Computed values

[GGA-PBE] Ta₂IrB₆ in P6̄m2: magnetic moment per atom = 0.00 μB/atom
[GGA-PBE] ZrBH in Cmcm: crystallographic density D_x = 5.75 g/cm^3, energy relative to the most stable decomposition products = 44 meV/atom, cohesive energy = 5.66 eV/atom, density of states at the Fermi energy = 0.16 per eV per atom
[r²SCAN] PtSc₂TcO₆ in Cmmm: volume per atom = 11.6 A^3/atom
[HSE] Cs₃CuPb₂Ge₂ in Pmmn: calculated electronic band gap = 0.95 eV
[r²SCAN] NaScGe₂O₆ pyroxene: crystallographic density D_x = 4.13 g/cm^3, energy relative to the most stable decomposition products = -36 meV/atom, cohesive energy = 5.42 eV/atom
[r2SCAN+U] Cs₃Fe₄O₈ in P4̄: crystallographic density D_x = 4.34 g/cm^3, energy relative to the most stable decomposition products = 49 meV/atom
[r²SCAN] As₄S₃ in R3: crystallographic density D_x = 3.83 g/cm^3, energy relative to the most stable decomposition products = 74 meV/atom, cohesive energy = 2.98 eV/atom; vs measured: As4S3 (α-dimorphite, Pnma): density 3.55 g/cm³ (directly measured density)
[r2SCAN+U] Hg₂NiWO₆ in R3: calculated electronic band gap = 0.40 eV